| Formula | Space group | System | Method | Remark | Result |
|---|---|---|---|---|---|
| SiH2(NHtBu)2 adsorbed on bare GaN(10-10) | - | undissociated, 0.55 molecules/nm² | r2SCAN+rVV10 | partly dissociated, with a bond stretched by over 18% | shortest N-Ga bond length between adsorbate and surface 1.95 Å; shortest Si-N bond length between adsorbate and surface 1.77 Å; largest change in Si–N bond distance upon adsorption 0.380 Å; largest change in C–N bond distance upon adsorption 0.048 Å; largest change in Si–H bond distance upon adsorption -0.012 Å |
| amorphous 2:1:2 indium-gallium-zinc oxide | - | O atom (bonded to 1 In, 1 Ga and 1 Zn; to 2 In, 1 Ga and 1 Zn without the defect; 2.79 Å from the defect) at an O vacancy holding one H (charge +1; as H on metal; the missing O was bonded to 2 In and 1 Zn; nearest metals In at 2.1 Å, Zn at 2.5 Å, Zn at 2.6 Å, In at 2.7 Å and Zn at 3.2 Å) | LAK on r2SCAN geometries | such values missed their lab check; a learned potential made the glass | C_Q(¹⁷O) 4.44 MHz |
| amorphous In-Ga-Zn oxide (In:Ga:Zn = 3:1:2) | - | O atom (bonded to 3 In and 1 Ga; 3.22 Å from the defect) at an O vacancy holding two H (charge +2; as one H on metal and a hydroxyl; the missing O was bonded to 1 In and 2 Zn; nearest metals Zn at 1.9 Å, Zn at 2.0 Å, In at 2.1 Å, In at 3.3 Å and Ga at 3.4 Å) | LAK on r2SCAN geometries | such values missed their lab check; a learned potential made the glass; the sign means little, as η is near 1 | C_Q(¹⁷O) 2.40 MHz |
| (101)-oriented α-cristobalite SiO2 with 2.4 O–TMS and 2.4 OH surface groups per 100 Å² | - | band of the rock of CH3 bonded to Si (mixed with the antisymmetric Si-C stretch of CH3 bonded to Si; motion of the slab's own bonds; the 2nd highest in wavenumber of 3 such; 6 modes per cell) at the reacting site after the step O-H* + SiMe3(NMe2) → O-SiMe3* + HNMe2, 1.6 nm² supercell | PBEsol | not checked against measurements; one of several forms of this termination; the product may have lower forms; less sure, as it couples to atoms that were held; rough, from few k-points | I_IR per cell (in-plane, x + y) 500 km/mol |
| a Ge dangling bond (backed by two Si and one Ge) with N in place of the Ge near the interface of SiO2 on relaxed Si0.25Ge0.75(001) | - | 1.4 Å into the Si0.25Ge0.75 from interface 1 | r2SCAN | one site in one model; shallow levels aren't counted | charge state with the lowest formation energy at every Fermi level in the Si0.25Ge0.75 gap 0.00 e |
| bare (-111) surface of monoclinic HfO2 | - | N atom (in C6H4N3; bonded to 2 N, and to Hf of the surface) of reacted benzotriazole (split into C6H4N3 (on Hf) and H (on O)), θ = 0.76 nm⁻² | PBEsol ΔSCF on r2SCAN+rVV10 geometries | its lab check passed, but had no case like this; other products may be lower | N 1s binding energy (referenced to the vacuum level of the adsorbate-free surface, calibrated to one measured line) 405.33 eV |
| amorphous 4:1:1 indium-gallium-zinc oxide | - | 12 Ga atoms, pristine, quenched model 6 | r2SCAN | such values missed their lab check; a learned potential made the glass | all-site mean magnitude of C_Q (eQV_zz/h) for ⁷¹Ga 17.9 MHz; mean abs(C_Q) of ⁷¹Ga (9 sites, Ga–O CN = 4) 18.8 MHz; mean abs(C_Q) of ⁷¹Ga (3 sites, Ga–O CN = 5) 15.4 MHz |
| a 4-atom Pd cluster on bare rutile TiO2(110) | - | unreacted with the surface | PBEsol | the same calculation in r2SCAN+rVV10 missed its lab check; depends on the slab's thickness | energy of the heaped or upright form relative to the flat-lying form 0.08 eV |
| atomic S on the Co/Si-terminated CoSi2(110) surface | - | 1.2 S atoms/nm², most stable site | rev-vdW-DF2 | - | lowest of the three vibrational frequencies of S (host atoms fixed) 137 cm^-1; second lowest of the three S normal-mode frequencies in a rigid host 168 cm^-1; frequency ν of the stiffest of the three localized S modes with the host held fixed 313 cm^-1 |
| β-silicon nitride | - | C_{N}–Vac_{N} pair, 3-fold Si-coordinated N site (mean distance 1.73 Å) and 3-fold Si-coordinated N site (mean distance 1.74 Å), total magnetic moment 0 μB for q = 0 and 1 μB for q = -1 | r2SCAN | such values missed their lab check | PL FWHM (0 K, hole capture, initial charge -1) 0.46 eV |
| molybdenum | Im-3m | yttrium diffusion via vacancies, substitutional on the Mo site, paired with V_Mo | r2SCAN | - | QTAIM charge of Y in the ground-state configuration 1.32 e; magnetic moment of Y in the lowest-energy state 0 μ_B; relaxation volume in the lowest-energy state 2.1 Å³; shortest Y-Mo distance in the lowest-energy state 2.77 Å |
| amorphous 5:1:6 indium-gallium-zinc oxide | - | O atom (neighbours Ga at 1.85 Å (which has 4 O), Zn at 2.10 Å (4 O), Zn at 2.11 Å (4 O), In at 2.48 Å (6 O); 1.64 Å from the defect) at an O vacancy (charge +2; the missing O was bonded to 1 In, 1 Ga and 2 Zn; nearest metals Zn at 1.9 Å, Zn at 2.2 Å, Ga at 2.4 Å, In at 2.6 Å and Zn at 3.1 Å) | r2SCAN | such values missed their lab check; a learned potential made the glass | C_Q(¹⁷O) -2.94 MHz; quadrupole asymmetry parameter η 0.78 |
| hydroxylated monoclinic ZrO2(001) slab carrying 7.5 bridging OH groups per square nanometer | - | loss peak (mostly the O-H stretch of OH bonded to two Zr) in the infrared difference spectrum (after less before, reacting groups only, field normal to the surface, 20 cm-1 line width) of the step O-H* + MoO2Cl2 → O-MoO2Cl* + HCl, 1.1 nm² supercell | r2SCAN+rVV10 | such values missed their lab check in r2SCAN+rVV10; the product may have lower forms | harmonic vibrational frequency 3810 cm^-1 |
| unmodified RuO2 (110) surface | - | ordered monolayer of C6H6O (R-OH → RO* + H*, R = phenyl, H* on a surface anion), areal density 2.55 nm⁻², 1-molecule supercell | BEEF-vdW on rev-vdW-DF2 geometries | not checked against measurements; r2SCAN+rVV10's magnetism here may be an artefact; without spin, though the layer may be magnetic | energy change per molecule on reaction of the gas with the uncoated surface (negative if energy is released) -1.76 eV |
| amorphous In-Ga-Zn oxide (In:Ga:Zn = 3:2:1) | - | O atom (bonded to 1 In and 2 Ga; to 2 In and 2 Ga without the defect; 2.59 Å from the defect) at interstitial H (charge -1; as a hydroxyl; nearest metals Ga at 2.3 Å, Ga at 2.5 Å, In at 2.6 Å, In at 3.1 Å and In at 3.2 Å) | r2SCAN | not checked against measurements; a learned potential made the glass; metals trap two of the electrons, and in HSE06 such forms are almost never as stable as charge +1; includes a lasting rearrangement of the glass; without the cell's charged background, about 0.2 eV higher per unit of positive charge; with the core hole its sign may differ | ΔE_B(O 1s, initial state) with respect to the pristine-film O average -0.86 eV; initial-state O 1s core-level binding energy shift relative to the same atom in the defect-free structure -1.39 eV |
| argutite (germania) | - | Mn_{Ge}, charge -1, spin 2, about D2h symmetry, nucleus: O with 3 Ge at 1.86 to 1.93 Å, 3.45 Å from the atom with the most spin, mean of 4 alike | PBEsol on HSE06 geometries | - | isotropic hyperfine parameter a for ¹⁷O -2.28 MHz; A_dip(¹⁷O) (A∥ = A_iso + 2A_dip) -0.26 MHz; e²qQ/h for ¹⁷O 7.73 MHz; integrated spin magnetization in the atom's Voronoi volume 0.005 electrons |